Simulation summary

At the LDA level, polar orthorhombic HfO2 (space group Pca2_1) with 6.25% of the cations replaced by Lu and 6.25% by Ta (stress-free, one quasi-random Hf28Lu2Ta2O64 cell, uniform polarization reversal through the tetragonal structure) (remark: the same calculation in r2SCAN+rVV10 missed its lab check; real films switch at far lower fields) shows an intrinsic coercive field from the path's steepest slope (forward) of 17.4 MV/cm and an intrinsic coercive field from the path's steepest slope (backward) of 19.1 MV/cm.

At the r2SCAN+rVV10 level, polar orthorhombic (Pca21) HfO2 with In on 6.25% of the cation sites and compensating vacancies on 1.56% of the O sites (stress-free, one quasi-random Hf30In2O63 cell, uniform polarization reversal with the polar and spacer layers swapping roles) (remark: this method missed its lab check; another path to the same state is lower; real films switch at far lower fields) shows an intrinsic coercive field from the path's steepest slope (forward) of 17.3 MV/cm and an intrinsic coercive field from the path's steepest slope (backward) of 17.2 MV/cm.

According to r2SCAN+rVV10, Al0.75Sc0.25N (wurtzite), La content 12.5% of cation sites (stress-free, one quasi-random Al30Sc12La6N48 cell, uniform polarization reversal through the layered hexagonal structure) (remark: this method missed its lab check; real films switch at far lower fields) has an intrinsic coercive field from the path's steepest slope (forward) of 21.4 MV/cm and an intrinsic coercive field from the path's steepest slope (backward) of 25.8 MV/cm.

According to r2SCAN+rVV10, polar orthorhombic (Pca21) HfO2 with Ba on 9.38% of the cation sites and compensating vacancies on 4.69% of the O sites (stress-free, one quasi-random Hf29Ba3O61 cell, uniform polarization reversal with oxygen crossing the cation planes, through Pbcm) (remark: this method missed its lab check; a more distorted form of the stress-free polar phase is lower; includes an atom's hop to another site; real films switch at far lower fields) has an intrinsic coercive field from the path's steepest slope (forward) of 18.7 MV/cm and an intrinsic coercive field from the path's steepest slope (backward) of 17.9 MV/cm.

At the LDA level, AlN (wurtzite), Gd content 8.33% of cation sites ((0001) film at -2% biaxial strain, one quasi-random Al44Gd4N48 cell, uniform polarization reversal through the layered hexagonal structure) (remark: the same calculation in r2SCAN+rVV10 missed its lab check; real films switch at far lower fields) shows an intrinsic coercive field from the path's steepest slope (forward) of 44.3 MV/cm and an intrinsic coercive field from the path's steepest slope (backward) of 44.2 MV/cm.

At the r2SCAN level, polar orthorhombic (Pca21) HfO2 ((011) film at -1% biaxial strain, uniform polarization reversal with the polar and spacer layers swapping roles) (remark: the same calculation in r2SCAN+rVV10 missed its lab check; real films switch at far lower fields) shows an intrinsic coercive field from the path's steepest slope (forward) of 18.8 MV/cm and an intrinsic coercive field from the path's steepest slope (backward) of 18.6 MV/cm.

At the r2SCAN level, polar orthorhombic (Pca2_1) ZrO2, La on 3.12% of cation sites, Ga on 3.12% of cation sites, compensating O vacancies on 1.56% of O sites (stress-free, one quasi-random Zr30LaGaO63 cell, uniform polarization reversal with oxygen crossing the cation planes, through Pbcm) (remark: the same calculation in r2SCAN+rVV10 missed its lab check; real films switch at far lower fields) shows an intrinsic coercive field from the path's steepest slope (forward) of 14.5 MV/cm and an intrinsic coercive field from the path's steepest slope (backward) of 13.9 MV/cm.

According to LDA, polar orthorhombic (Pca21) HfO2 with Ca on 6.25% of the cation sites and compensating vacancies on 3.12% of the O sites (stress-free, one quasi-random Hf30Ca2O62 cell, uniform polarization reversal with oxygen crossing the cation planes, through Pbcm) (remark: the same calculation in r2SCAN+rVV10 missed its lab check; real films switch at far lower fields) has an intrinsic coercive field from the path's steepest slope (forward) of 20.0 MV/cm and an intrinsic coercive field from the path's steepest slope (backward) of 20.0 MV/cm.

According to PBEsol, AlN (wurtzite), Ca content 12.5% and Si content 12.5% of cation sites (stress-free, one quasi-random Al36Ca6Si6N48 cell, uniform polarization reversal through the layered hexagonal structure) (remark: the same calculation in r2SCAN+rVV10 missed its lab check; real films switch at far lower fields) has an intrinsic coercive field from the path's steepest slope (forward) of 30.1 MV/cm and an intrinsic coercive field from the path's steepest slope (backward) of 28.9 MV/cm.

According to PBEsol, wurtzite AlN with Ga on 8.33% of the cation sites (stress-free, one quasi-random Al44Ga4N48 cell, uniform polarization reversal through the layered hexagonal structure) (remark: the same calculation in r2SCAN+rVV10 missed its lab check; real films switch at far lower fields) has an intrinsic coercive field from the path's steepest slope (forward) of 30.3 MV/cm and an intrinsic coercive field from the path's steepest slope (backward) of 30.3 MV/cm.

According to r2SCAN, vacancy-compensated Dy-doped Pca2₁ Hf0.5Zr0.5O2, Dy on 12.5% of cation sites and vacancies on 3.12% of O sites (stress-free, one quasi-random Hf14Zr14Dy4O62 cell, uniform polarization reversal with oxygen crossing the cation planes, through Pbcm) (remark: the same calculation in r2SCAN+rVV10 missed its lab check; real films switch at far lower fields) has an intrinsic coercive field from the path's steepest slope (forward) of 22.3 MV/cm and an intrinsic coercive field from the path's steepest slope (backward) of 30.1 MV/cm.

According to r2SCAN, polar orthorhombic ZrO2 (space group Pca2_1) with 12.5% of the cations replaced by Al and 12.5% by Nb (stress-free, one quasi-random Zr24Al4Nb4O64 cell, uniform polarization reversal with the polar and spacer layers swapping roles) (remark: the same calculation in r2SCAN+rVV10 missed its lab check; real films switch at far lower fields) has an intrinsic coercive field from the path's steepest slope (forward) of 4.0 MV/cm and an intrinsic coercive field from the path's steepest slope (backward) of 3.3 MV/cm.

According to r2SCAN+rVV10, polar orthorhombic ZrO2 (space group Pca2_1) with 6.25% of the cations replaced by Y and 6.25% by Ta (stress-free, one quasi-random Zr28Y2Ta2O64 cell, uniform polarization reversal through the tetragonal structure) (remark: this method missed its lab check; real films switch at far lower fields) has an intrinsic coercive field from the path's steepest slope (forward) of 10.6 MV/cm and an intrinsic coercive field from the path's steepest slope (backward) of 9.3 MV/cm.

According to PBEsol, Al0.83Sc0.17N (wurtzite), In content 16.7% of cation sites (stress-free, one quasi-random Al32Sc8In8N48 cell, uniform polarization reversal through the layered hexagonal structure) (remark: the same calculation in r2SCAN+rVV10 missed its lab check; real films switch at far lower fields) has an intrinsic coercive field from the path's steepest slope (forward) of 22.2 MV/cm and an intrinsic coercive field from the path's steepest slope (backward) of 22.6 MV/cm.

According to PBEsol, polar orthorhombic ZrO2 (space group Pca2_1) with 6.25% of the cations replaced by La and 6.25% by Ta (stress-free, one quasi-random Zr28La2Ta2O64 cell, uniform polarization reversal through the tetragonal structure) (remark: the same calculation in r2SCAN+rVV10 missed its lab check; probably an upper bound; real films switch at far lower fields) has an intrinsic coercive field from the path's steepest slope (forward) of 9.0 MV/cm and an intrinsic coercive field from the path's steepest slope (backward) of 7.9 MV/cm.

According to PBEsol, substoichiometric polar Pca2_1 Hf0.5Zr0.5O2 with uncompensated oxygen vacancies occupying 3.12% of the O sublattice (stress-free, one quasi-random Hf16Zr16O62 cell, uniform polarization reversal with oxygen crossing the cation planes, through Pbcm) (remark: the same calculation in r2SCAN+rVV10 missed its lab check; real films switch at far lower fields) has an intrinsic coercive field from the path's steepest slope (forward) of 14.6 MV/cm and an intrinsic coercive field from the path's steepest slope (backward) of 14.4 MV/cm.

According to PBEsol, Al0.67Sc0.33N (wurtzite), Mg content 2.08% and Ti content 2.08% of cation sites (stress-free, one quasi-random Al30Sc16TiMgN48 cell, uniform polarization reversal through the layered hexagonal structure) (remark: the same calculation in r2SCAN+rVV10 missed its lab check; real films switch at far lower fields) has an intrinsic coercive field from the path's steepest slope (forward) of 7.5 MV/cm and an intrinsic coercive field from the path's steepest slope (backward) of 6.8 MV/cm.

According to r2SCAN, vacancy-compensated Y-doped Pca2₁ Hf0.5Zr0.5O2, Y on 6.25% of cation sites and vacancies on 1.56% of O sites ((111) film at -3% biaxial strain, one quasi-random Hf15Zr15Y2O63 cell, uniform polarization reversal with oxygen crossing the cation planes, through Pbcm) (remark: the same calculation in r2SCAN+rVV10 missed its lab check; real films switch at far lower fields) has an intrinsic coercive field from the path's steepest slope (forward) of 15.0 MV/cm and an intrinsic coercive field from the path's steepest slope (backward) of 14.6 MV/cm.

According to PBEsol, Al0.67Sc0.33N (wurtzite), Lu content 12.5% of cation sites (stress-free, one quasi-random Al26Sc16Lu6N48 cell, uniform polarization reversal through the layered hexagonal structure) (remark: the same calculation in r2SCAN+rVV10 missed its lab check; real films switch at far lower fields) has an intrinsic coercive field from the path's steepest slope (forward) of 6.8 MV/cm and an intrinsic coercive field from the path's steepest slope (backward) of 6.5 MV/cm.

According to LDA, Ta,N-codoped polar orthorhombic HfO2 (Pca2₁) with Ta on 6.25% of cation sites and N on 3.12% of anion sites (stress-free, one quasi-random Hf30Ta2O62N2 cell, uniform polarization reversal with the polar and spacer layers swapping roles) (remark: the same calculation in r2SCAN+rVV10 missed its lab check; real films switch at far lower fields) has an intrinsic coercive field from the path's steepest slope (forward) of 18.8 MV/cm and an intrinsic coercive field from the path's steepest slope (backward) of 18.9 MV/cm.

According to r2SCAN+rVV10, Al0.75Sc0.25N (wurtzite), Y content 8.33% of cation sites (stress-free, one quasi-random Al32Sc12Y4N48 cell, uniform polarization reversal through the layered hexagonal structure) (remark: this method missed its lab check; real films switch at far lower fields) has an intrinsic coercive field from the path's steepest slope (forward) of 16.8 MV/cm and an intrinsic coercive field from the path's steepest slope (backward) of 15.3 MV/cm.

At the r2SCAN+rVV10 level, polar orthorhombic (Pca21) Hf0.5Zr0.5O2 with Ce on 6.25% of the cation sites ((111) film at -3% biaxial strain, one quasi-random Hf15Zr15Ce2O64 cell, uniform polarization reversal with the polar and spacer layers swapping roles) (remark: this method missed its lab check; real films switch at far lower fields) shows an intrinsic coercive field from the path's steepest slope (forward) of 6.8 MV/cm and an intrinsic coercive field from the path's steepest slope (backward) of 7.8 MV/cm.

According to r2SCAN+rVV10, polar orthorhombic (Pca21) HfO2 with Al on 6.25% of the cation sites, Sc on 6.25% of the cation sites and compensating vacancies on 3.12% of the O sites (stress-free, one quasi-random Hf28Al2Sc2O62 cell, uniform polarization reversal with the polar and spacer layers swapping roles) (remark: this method missed its lab check; real films switch at far lower fields) has an intrinsic coercive field from the path's steepest slope (forward) of 11.8 MV/cm and an intrinsic coercive field from the path's steepest slope (backward) of 6.5 MV/cm.

According to r2SCAN, polar orthorhombic (Pca21) ZrO2 with Co on 6.25% of the cation sites and compensating vacancies on 3.12% of the O sites (stress-free, one quasi-random Zr30Co2O62 cell, uniform polarization reversal with oxygen crossing the cation planes, through Pbcm) (remark: the same calculation in r2SCAN+rVV10 missed its lab check; real films switch at far lower fields) has an intrinsic coercive field from the path's steepest slope (forward) of 13.9 MV/cm and an intrinsic coercive field from the path's steepest slope (backward) of 13.9 MV/cm.

At the r2SCAN level, polar orthorhombic (Pca21) Hf0.5Zr0.5O2 with Al on 6.25% of the cation sites, compensating vacancies on 1.56% of the O sites and uncompensated vacancies on 1.56% of the O sites (stress-free, one quasi-random Hf15Zr15Al2O62 cell, uniform polarization reversal through the tetragonal structure) (remark: the same calculation in r2SCAN+rVV10 missed its lab check; the tetragonal structure is distorted; real films switch at far lower fields) shows an intrinsic coercive field from the path's steepest slope (forward) of 12.2 MV/cm and an intrinsic coercive field from the path's steepest slope (backward) of 5.3 MV/cm.

According to r2SCAN, GaN (wurtzite), Sc content 29.2% of cation sites (stress-free, one quasi-random Ga34Sc14N48 cell, uniform polarization reversal through the layered hexagonal structure) (remark: the same calculation in r2SCAN+rVV10 missed its lab check; real films switch at far lower fields) has an intrinsic coercive field from the path's steepest slope (forward) of 24.1 MV/cm and an intrinsic coercive field from the path's steepest slope (backward) of 23.9 MV/cm.

According to r2SCAN+rVV10, Pca2_1 Hf0.5Zr0.5O2:Sc with 6.25% Sc on the cation sublattice and 1.56% compensating plus 1.56% uncompensated V_O on the O sublattice (stress-free, one quasi-random Hf15Zr15Sc2O62 cell, uniform polarization reversal through the tetragonal structure) (remark: this method missed its lab check; real films switch at far lower fields) has an intrinsic coercive field from the path's steepest slope (forward) of 11.1 MV/cm and an intrinsic coercive field from the path's steepest slope (backward) of 9.9 MV/cm.

At the r2SCAN+rVV10 level, polar orthorhombic (Pca21) HfO2 with Ti on 12.5% of the cation sites (stress-free, one quasi-random Hf28Ti4O64 cell, uniform polarization reversal with the polar and spacer layers swapping roles) (remark: this method missed its lab check; real films switch at far lower fields) shows an intrinsic coercive field from the path's steepest slope (forward) of 11.8 MV/cm and an intrinsic coercive field from the path's steepest slope (backward) of 12.7 MV/cm.

At the LDA level, vacancy-compensated Mg-doped Pca2₁ HfO2, Mg on 3.12% of cation sites and vacancies on 1.56% of O sites ((001) film at -3% biaxial strain, one quasi-random Hf31MgO63 cell, uniform polarization reversal with oxygen crossing the cation planes, through Pbcm) (remark: the same calculation in r2SCAN+rVV10 missed its lab check; real films switch at far lower fields) shows an intrinsic coercive field from the path's steepest slope (forward) of 21.5 MV/cm and an intrinsic coercive field from the path's steepest slope (backward) of 21.1 MV/cm.

According to PBEsol, vacancy-compensated Fe-doped Pca2₁ Hf0.5Zr0.5O2, Fe on 18.8% of cation sites and vacancies on 4.69% of O sites (stress-free, one quasi-random Hf13Zr13Fe6O61 cell, uniform polarization reversal through the tetragonal structure) (remark: the same calculation in r2SCAN+rVV10 missed its lab check; an electronic state is unsure; the tetragonal structure is no minimum here, so the path may pass by others; real films switch at far lower fields) has an intrinsic coercive field from the path's steepest slope (forward) of 10.6 MV/cm and an intrinsic coercive field from the path's steepest slope (backward) of 8.4 MV/cm.

At the LDA level, polar orthorhombic ZrO2 with Ge substituting for 6.25% of the cations ((001) film at 0% biaxial strain, one quasi-random Zr30Ge2O64 cell, uniform polarization reversal with the polar and spacer layers swapping roles) (remark: the same calculation in r2SCAN+rVV10 missed its lab check; real films switch at far lower fields) shows an intrinsic coercive field from the path's steepest slope (forward) of 5.6 MV/cm and an intrinsic coercive field from the path's steepest slope (backward) of 5.8 MV/cm.

At the r2SCAN level, wurtzite Al0.67Sc0.33N with B on 8.33% of the cation sites (stress-free, one quasi-random Al28Sc16B4N48 cell, uniform polarization reversal through the layered hexagonal structure) (remark: the same calculation in r2SCAN+rVV10 missed its lab check; real films switch at far lower fields) shows an intrinsic coercive field from the path's steepest slope (forward) of 23.4 MV/cm and an intrinsic coercive field from the path's steepest slope (backward) of 26.8 MV/cm.